Crystal; Symmetry; System; Theory; Remark; Surface energy [J/m2]
ZrLu2O5 (001) surface; P1; -; DFT-r2SCAN; may be polar; 1.0
orthorhombic perovskite yttrium indium oxide (121) surface; -; -; DFT-r2SCAN; -; 1.3
AlZnHf (103) surface; Imma; -; DFT-PBEsol; -; 2.0
GaInAuCuTe4 (110) surface; I-4; -; r²SCAN+rVV10; -; 0.4
YB2C2; P4/mbm; (001) surface; DFT-PBEsol; -; 1.8
Pd2LaLi (001) surface; Pmmn; -; DFT-r2SCAN; -; 0.8
FeLaTeO6 (10-11) surface; P312; -; DFT-r2SCAN; may be polar; 1.1
ordered Hf0.5Zr0.5 (21-30) surface; P-6m2; -; DFT (LDA); -; 2.0